* hexagonal perovskite Ba5Nb4O15, Nb-site Al (AlNb) (3-fold site), substitution level 1/4: r2SCAN net spin moment of the cell 2 μB, largest spin moment on one atom 0.596 μB
* L1₂-ordered Pt3Ag, Ag-site Ir (IrAg), substitution level 1/8: BEEF-vdW (remark: doubtful: it includes the strain energy of another functional's geometry) substitution energy 0.26 eV
* (10-11)-oriented Cu2 Ir3 surface (R-3m), 9.2-Å-thick slab: r2SCAN density of states within about 0.2 eV of the Fermi level 1.089 states/eV per atom
* φ-AgIn2 (I4/mcm), Ag-site Cd (CdAg), x_Cd = 25%: r2SCAN (remark: doubtful: the k-mesh, or the interpolation on it, may be too coarse) lattice constant a 7.009 Å, lattice constant c 5.613 Å
* Ga1 In2 P3 (Pmm2), P-site Sb (SbP) (site 4 of 4), substitution level 1/12: HSE06 theoretical widest gap near the Fermi level 1.182 eV, theoretical gap between filled and empty levels 1.182 eV
* (010)-oriented Ag1 F8 La2 surface (C2/m), 5.6-Å-thick slab: r2SCAN+SOC work function 5.86 eV
* (010)-oriented F5 Rb2 Ti1 surface (Immm), 15.8-Å-thick slab: LDA net moment 0.12 μB/atom
* (110)-oriented Co4 Ru1 Zr5 surface (P4/mmm), 4.5-Å-thick slab: HSE06 theoretical band gap 0.00 eV
* Al3 Ni5 (Cmmm), Ni-site Ag (AgNi) (next to 6 Al and 7 Ni), substitution level 1/20: r2SCAN lattice constant a 6.642 Å, lattice constant b 7.451 Å, lattice constant c 3.746 Å, mean distance from the doped site to its 13 nearest neighbours 2.647 Å, change in volume per atom 2.176 %
* ordered PbS0.4Se0.6 (C2/m): PBEsol theoretical gap between filled and empty levels 0.156 eV
* NiAs-type SnCu, Sn-site Ti (TiSn), substitution level 1/16: r2SCAN+D3(BJ) substitution energy 0.76 eV
* Ta (Im-3m), (311) surface, 6.4 Å film: HSE06 work function 3.92 eV; vs expt.: Ta (Im-3m): work function = 4.2 eV (thermionic cathode)